[r2SCAN ΔSCF on r2SCAN+rVV10 geometries] bare C54-TiSi2(001), surface Ti atom (bonded to 8 Si, and to Cl and W of the adsorbate; level with the adsorbate-free surface's top heavy atom; one of 2 alike) beside reacted WCl5 (split into Cl4W (on Si and Ti) and Cl (on Ti)), coverage 0.64 per nm² (remark: its lab check passed, but had no case like this; the thin slab distorts; the surface is metastable, as it has a lower form; its calibration, in a metal, may not carry over; other products may be lower): BE(Ti 2p3/2) relative to the Fermi edge with single-line experimental calibration = 454.03 eV
[hybrid DFT (HSE06)] wurtzite AlN in P6_3mc, S(N) center, charge 0, spin 1/2, about Cs symmetry, nucleus: N with 4 Al at 1.88 to 1.89 Å, 1.89 Å from the atom with the most spin: spin-up minus spin-down p occupation in the atom's PAW sphere = 0.014 electrons
[RPBE] a single Mn adatom at an A step (with a square microfacet) of Os(0001) (remark: the same calculation in r2SCAN+rVV10 missed its lab check on barriers): diffusion barrier for hops on the terrace above the step = 0.182 eV, ledge diffusion barrier, hopping at the foot of the step = 0.614 eV, step-descent barrier by hopping, from the upper step edge = 0.258 eV, Ehrlich–Schwöbel barrier via hopping (saddle-point energy at the step minus that on the terrace) = 0.149 eV
[DFT (LDA)] polar orthorhombic (Pca21) HfO2 with Tb on 6.25% of the cation sites and compensating vacancies on 1.56% of the O sites, stress-free, one quasi-random Hf30Tb2O63 cell (remark: not checked against measurements): lattice constant a = 5.198 Å, unit-cell edge b = 4.994 Å, unit-cell edge c = 5.028 Å